Ba$_{4}$SbP in P4/mmm, #123, lattice fixed to that of Ba$_{4}$AsP / r²SCAN / ρλ along the c-axis 41.24 10⁻¹⁶ Ω m²
La$_{3}$AuZn$_{2}$ in P4/mmm, #123 / r²SCAN / ρλ along the c-axis 22.42 10⁻¹⁶ Ω m²
YScAs in P4/nmm / GGA-PBEsol (remark: doubtful: two programs disagree under PBEsol) / ρλ along the c-axis 89.30 10⁻¹⁶ Ω m²
Y3AuAg2 in P-3m1 / r²SCAN / ρλ along the c-axis 13.87 10⁻¹⁶ Ω m²
hafnium niobium oxide HfNbO4 in I-4m2, No. 119, at p = 8 GPa / r²SCAN / ρλ along the c-axis 68.55 10⁻¹⁶ Ω m²
YTiNb2Ge2 in P4mm / r²SCAN / ρλ along the c-axis 20.19 10⁻¹⁶ Ω m²
CdY$_{2}$ScN in P4/mmm, #123, lattice fixed to that of MgY$_{2}$ScN / GGA-PBEsol / ρλ along the c-axis 18.03 10⁻¹⁶ Ω m²
W$_{2}$AlSb$_{3}$ in P$\bar{4}$m2, #115 / GGA-PBEsol / ρλ along the c-axis 32.81 10⁻¹⁶ Ω m²
Ag$_{2}$AuSn$_{2}$ in P3m1, #156, lattice fixed to that of Pd$_{2}$AuSn$_{2}$ / GGA-PBEsol / ρλ along the c-axis 15.72 10⁻¹⁶ Ω m²
Ti$_{3}$Mo$_{2}$Rh in P4/mmm, #123 / r²SCAN / ρλ along the c-axis 14.51 10⁻¹⁶ Ω m²
Zr2Ta2Au in I4/mmm / r²SCAN+D3(BJ)-ATM / ρλ along the c-axis 12.40 10⁻¹⁶ Ω m²
SrCu$_{2}$Al$_{3}$ in P6/mmm, #191, lattice fixed to that of SrAg$_{2}$Al$_{3}$ / GGA-PBEsol / ρλ along the c-axis 14.66 10⁻¹⁶ Ω m²
CuGaGe in P4/nmm, #129 / GGA-PBEsol / ρλ along the c-axis 9.928 10⁻¹⁶ Ω m²
HfTi$_{3}$Zn$_{2}$ in P4mm, #99 / r²SCAN / ρλ along the c-axis 17.86 10⁻¹⁶ Ω m²
SrLaZn$_{2}$Si$_{2}$ in P$\bar{3}$m1, #164 / GGA-PBEsol / ρλ along the c-axis 116.9 10⁻¹⁶ Ω m² / Poisson's ratio (Voigt–Reuss–Hill average) 0.207 / polycrystalline longitudinal sound velocity 5.084 km s⁻¹ / v$_{t}$ (polycrystal) 3.090 km s⁻¹ / Debye temperature from elastic constants 360.5 K
LaNi$_{2}$Al$_{3}$ in P6/mmm, #191 / r²SCAN / ρλ along the c-axis 12.56 10⁻¹⁶ Ω m²